First-principles data

When the band of the antisymmetric C-H stretch of CH3 bonded to two Al (the lower in wavenumber of 2 such; one mode per cell) at the reacting site after the step O-SiMe3* + Al2Me6 → O-Al2Me5* + SiMe4 (earlier: SiMe3(NMe2) binds at O-H and loses NMe2 as HNMe2) on hydroxylated (101) face of α-cristobalite SiO₂ with 4.9 OH nm⁻² present as single silanols (cell area 1.6 nm²) is calculated with rev-vdW-DF2 (remark: not checked against measurements; the product may have lower forms), the IR intensity per cell from the dynamic dipole normal to the surface is 0.8 km/mol.

When the band of the C-H stretch of CH2 bonded to C and N (the higher in wavenumber of 2 such; one mode per cell) at the reacting site before the step N-Hf(NH2)(NEtMe)2* + NH3 → N-Hf(NH2)2(NEtMe)* + HNEtMe (earlier: Hf(NEtMe)4 binds at N-H and loses NEtMe as HNEtMe, then NH3 replaces the grafted group's NEtMe with NH2, releasing HNEtMe) on β-Si₃N₄(0001) with surface densities of 6.0 nm⁻² for NH₂ and 6.0 nm⁻² for NH (cell area 1.5 nm²) is calculated with DFT-PBEsol (remark: not checked against measurements; rough, from few k-points), the in-plane IR intensity per cell (x + y) is 7.7 km/mol.

We ran DFT-PBEsol on the band of the antisymmetric B-H stretch of BH2 bonded to Si and Sn (one mode per cell) at the reacting site after the step BH3(g) → BH2* + H* (at the two atoms of one dimer (bare Si and bare Sn)) on silicon (001) (clean, 2x1 reconstruction) (cell area 2.4 nm²) (remark: not checked against measurements; the product may have lower forms) and found that its IR intensity per cell from the dynamic dipole normal to the surface is 0.0 km/mol.